Calculated properties

## wurtzite-structure Zn$_{0.67}$Mg$_{0.33}$O with 8.33% cation-site occupancy by indium and 4.17% charge-compensating metal-site vacancies, zero pressure, one Zn$_{26}$Mg$_{16}$In$_4$O$_{48}$ SQS, single-domain state
PBEsol results
remark: not checked against measurements
33 component of the piezoelectric stress tensor e: 2.32 C m⁻²
31 component of the piezoelectric stress tensor e: -0.48 C m⁻²
15 component of the piezoelectric stress tensor e: -0.36 C m⁻²
substrate-clamped piezoelectric coefficient (e$_{31}$,f): -2.52 C m⁻²

## a free-standing (0001) film of 4 cation layers cut from wurtzite (P63mc) GaN, 2×2 cell, with 1 × (N³⁻ added on the positive face and N³⁻ taken off on the negative face) per 35 Å² cell
r2SCAN+rVV10 results
remark: not checked against measurements; unsure, as the film's gap is nearly or fully closed in r2SCAN+rVV10
specific surface energy (mean of both faces): 3.02 J/m²
total energy with respect to the bulk wurtzite structure (space group P63mc): 827.4 meV per cation
vacuum level offset ΔE$_{vac}$ (positive polar face minus negative polar face): -0.74 eV

## reactant complex of the gas-phase ligand exchange Si(CH3)3(N(CH3)2) + BH3 → SiH(CH3)2(N(CH3)2) + BH2CH3, singlet state
ωB97M-V//ωB97X-D3(BJ) results
remark: not checked against measurements
ΔH_298 with respect to the isolated reactants: -141.7 kJ mol⁻¹

## Si$_{0.5}$Ge$_{0.5}$(100)-2×1 with one H saturating the dangling bond of each dimer atom, etch step (*GeH)(*Si)2SiH + H2O(g) → (*GeH)(*Si)SiH(OH) + *SiH (H2O breaking the Si-Si back bond), initial coordination shell of Si: H at 1.49 Å, two Si at 2.35 and 2.36 Å, Ge at 2.46 Å, rupture of the 2.36 Å bond, supercell area 1.22 nm²
r2SCAN+rVV10 results
remark: one random arrangement of the alloy
Si-O distance at the transition state (a bond that the reaction forms): 1.84 Å
Si-H distance at the transition state (a bond that the reaction forms): 2.01 Å
scissile O–H bond length in the transition structure: 1.08 Å
TS bond distance of the Si–Si bond cleaved in the reaction: 3.07 Å
lower bound for the imaginary wavenumber at the transition state: 293 1/cm